Simulation summary

monoclinic HfO2 (space group P21/c), Al on Hf's site next to Sn on Hf's site, in its lowest form at each charge by DD-r2SCAN (remark: not checked against measurements) → relaxation volume ΔV_rel of the -3 charge state, Fermi energy at the valence band edge 15.0 Å³, charge-state -3 relaxation volume, Fermi level pinned to the conduction band edge 11.2 Å³, biaxial strain coefficient of the formation energy ((001) plane, tensile strain positive) in charge state -3, Fermi energy at the valence-band maximum -153 meV/%, ∂E_form/∂ε for [100] uniaxial loading with free lateral relaxation, tensile strain positive, charge -3, Fermi energy at the VBM -231 meV/%